First-principles data

Task: estimate the HSE06 hybrid DFT result for V_N + H near the Al2O3/GaN(0001) interface (Al2O3/GaN interface 2, nitrogen-polar (000-1) orientation of the GaN, 6.2 Å into the GaN) (remark: one site in one model; the passivant doesn't stay bonded at the defect; not checked against measurements).
Answer: binding energy of H relative to an interstitial H 5.1 Å into the GaN, EF at the VBM of GaN (positive = bound) -0.18 eV and E_bind(H) w.r.t. H_i 5.1 Å into GaN, positive if bound, EF = E_midgap of GaN 0.60 eV